{"compound": "amorphous oxide of In and Zn in the atomic ratio 1:3", "system": "O atom (bonded to 4 Zn; 2.73 Å from the defect) at an O vacancy with one H 3.0 Å away (charge -1; as H on metal; the missing O was bonded to 1 In and 3 Zn; the metals nearest to the vacant site are Zn at 1.4 Å, Zn at 1.5 Å, In at 2.1 Å, Zn at 2.5 Å and Zn at 3.2 Å)", "method": "HSE06 on r2SCAN geometries", "remark": "such values missed their lab check; a learned potential made the glass; it may ionize in a larger cell; metals trap two of the electrons, and in HSE06 such forms are almost never as stable as charge +1", "¹⁷O quadrupole coupling constant (C_Q) [MHz]": 3.13}
{"compound": "MgZnO2(Pmc21):F_O 3.12%, 1.3×10²¹ cm⁻³", "system": "ordered alloy, periodic array of neutral dopants, site beside 2 Mg and 2 Zn, at the undoped r2SCAN lattice, site symmetry m, no spin-orbit coupling", "method": "LAK on r2SCAN geometries", "remark": "not checked against measurements; another form is close in energy, and other methods may prefer it", "M_rms·V_cell for dopant scattering of electrons (q = 0.74 Å⁻¹, states 1.26 eV from Ec) [eV Å³]": 47}
{"compound": "Ge(100)-(2×1), with one H on each dimer atom", "system": "etch step (*Ge)2(*GeH)GeH + Br(g) → (*Ge)2(*GeH)Ge• + HBr(g) (Br• taking H), 1.28 nm² cell", "method": "r2SCAN+rVV10", "remark": "not checked against measurements; a state is metallic, and so sensitive to the k-mesh; the gas has taken charge in one state, which semilocal DFT tends to put too low; without the halogen atom's spin-orbit coupling", "binding energy of the reactant to the surface (negative if bound) [eV]": -1.36}
{"compound": "reaction Cu(hfac)(cod)* → Cu(cod)* + hfac* on Al-terminated θ-CuAl2(001) precovered with 3.8 C2H5 per nm²", "system": "1.83 nm² cell, cod: 1,5-cyclooctadiene, hfac: hexafluoroacetylacetonate", "method": "rev-vdW-DF2", "remark": "this method missed its lab check on clean surfaces' barriers; the layer rearranges into a higher form than its reference, and a lower one may exist", "transition-state energy relative to the gas-phase reactant [eV]": -2.13}
{"compound": "aminated m-HfO2(001) with 3.8 bridging NH2/nm² and 3.8 bridging OH/nm²", "system": "surface Hf atom (bonded to 5 O and N, and to Cl of the adsorbate; 1.2 Å below the adsorbate-free surface's top heavy atom) beside intact adsorbed BCl3, 0.95 nm⁻² coverage", "method": "HSE06 ΔSCF on r2SCAN+rVV10 geometries", "remark": "its lab check passed, but had no case like this; the surface is metastable, as it has a lower form; its calibration, in a metal, may not carry over; less sure for a transition metal in a compound", "BE(Hf 4f7/2) relative to E_vac of the surface prior to adsorption (single-line experimental calibration) [eV]": 21.06}
{"compound": "monoclinic ZrO2", "space_group": "P2_1/c", "system": "pair made of Ga replacing Zr and Cl replacing O, ground-state structure at each charge state q", "method": "DD-r2SCAN", "remark": "not checked against measurements", "minimum principal component of the elastic dipole tensor for q = 0 (positive = expansive) [eV]": -3.0, "median of the three elastic dipole tensor eigenvalues for the defect with charge 0 (positive when the crystal tends to expand) [eV]": 9.9, "P1 in the 0 charge state (elastic dipole principal values ordered P1 ≥ P2 ≥ P3, positive for dilatation of the crystal) [eV]": 15.2}
{"compound": "gaseous AsH2", "system": "name: arsenic dihydride", "method": "binary-encounter-Bethe (BEB) theory on G0W0 levels//ωB97X-D3(BJ)", "remark": "not checked against measurements", "10 eV total electron ionisation (EI) cross-section [Å²]": 0.0750, "12 eV total electron ionisation (EI) cross-section [Å²]": 0.456, "15 eV total electron ionisation (EI) cross-section [Å²]": 1.39, "20 eV total electron ionisation (EI) cross-section [Å²]": 2.72, "30 eV total electron ionisation (EI) cross-section [Å²]": 4.33, "50 eV total electron ionisation (EI) cross-section [Å²]": 5.16}
{"compound": "one Pb atom on free-standing monolayer 1H-MoS2 with two neighbouring empty S columns", "method": "rev-vdW-DF2 on r2SCAN+rVV10 geometries", "remark": "the same calculation in r2SCAN+rVV10 missed its lab check", "adsorption energy at the most stable site, relative to the isolated atom (positive = bound) [eV]": 3.47, "transition-state energy for penetration relative to the free atom [eV]": 0.01, "relative energy of the deepest site (zero: adatom on pristine sheet) [eV]": -2.31, "energy relative to an adatom on the pristine sheet at the transition state for passing through [eV]": 1.17}
{"compound": "adsorbed SiH3(NiPr2) on a bare β-Si3N4 (0001) surface", "system": "molecular adsorption, coverage 0.67 nm⁻²", "method": "r2SCAN+rVV10", "remark": "the surface is metastable, as it has a lower form; at best metastable, as a reacted form is lower in r2SCAN+rVV10", "surface deformation energy [eV]": 0.22, "E_def(adsorbate) [eV]": 0.44, "interaction energy between the deformed adsorbate and the deformed surface [eV]": -2.45, "nonlocal dispersion contribution to the adsorption energy [eV]": -0.58}
{"compound": "V2N", "space_group": "P-31m", "system": "interstitial C atom, P_CH4 = P_H2 = 1 bar, solid solution only, compounds not considered", "method": "PBEsol on rescaled r2SCAN geometries", "remark": "not checked against measurements; the lowest interstitial has a host atom off its site, which may take a high barrier to reach; in the undisturbed crystal it would dissolve less, bind to vacancies more strongly and perhaps move faster", "log10 of the equilibrium concentration of dissolved C in atoms per host atom at 100 °C": -6.4}
{"compound": "ScAl", "space_group": "Pm-3m", "system": "freestanding (110) thin film (t = 4.06 nm), 17-atomic-layer film with current flowing along [001] at 300 K", "method": "PBEsol on rescaled r2SCAN geometries", "remark": "not checked against measurements", "ballistic conductance per unit width G/W [G₀/nm]": 18.9, "ballistic Landauer conductance per cross-sectional area G/A [×10¹⁵ S/m²]": 0.365, "ratio of ballistic conductance per cross-sectional area to that of the bulk": 0.980, "fraction of bulk conductivity at the same constant scattering time": 0.888}
{"compound": "diffusion of the interstitial C along the coincidence interface of Al-terminated θ-CuAl2(001) with O-terminated α-quartz SiO2(0001)", "system": "domain-matched at 3:5 surface unit cells, 15° twist, SiO2 carrying strains of 3.5% and -0.4%", "method": "RPBE", "remark": "the same calculation in r2SCAN missed its lab check; an idealized interface; some host atoms leave their sites in the lowest form", "migration barrier Em, [010] direction [eV]": 1.66, "migration barrier Em, [-100] direction [eV]": 1.66, "migration barrier along the easiest direction, referenced to bulk [eV]": 0.89, "migration barrier in the easiest direction minus the bulk's, plus the segregation energy [eV]": -0.18}